First-principles data

Compound, Space group, Theory, Remark, Enthalpy of formation [eV atom⁻¹]
HfZrSnS6, Cm, LDA, doubtful: it includes the strain energy of another functional's geometry, -1.25